[WC] bulk Janus 3R-MoSSe, two-dimensional crystal, N = 2 layers: theoretical smallest direct gap = 1.143 eV
[HSE06] MgHgZnTe3 (11-20) surface (space group P3m1, trigonal), slab thickness = 9.0 Å: theoretical smallest direct gap = 2.192 eV
[HSE06@PBE] GaAlB2N4 (010) surface (space group Cm, monoclinic), slab thickness = 5.7 Å: theoretical smallest direct gap = 3.738 eV
[HSE06] SnPt3S8 (space group P-3m1, trigonal), two-dimensional crystal, number of layers: 1: theoretical smallest direct gap = 2.614 eV